Si at the Rh/TiN coincidence phase boundary with (111) planes facing each other and N-terminated TiN, optimal segregation site, A = 1.00 nm² per solute, coincidence lattice of 16:13 surface meshes, azimuthal rotation 13.9°, TiN strained by -0.4% and -0.4% by r2SCAN (remark: an idealized interface, with no sites tried inside the TiN) -> distance from the Si solute to the nearest Rh atom 2.58 angstrom, Bader charge of the silicon solute 0.73 e, V$_{Voronoi}$ of the Si solute 13.2 Å³